Simulation summary

PBEsol gives Ni$_{7}$RuSi$_{4}$ (C2/m) a formation enthalpy of -0.59 eV/atom.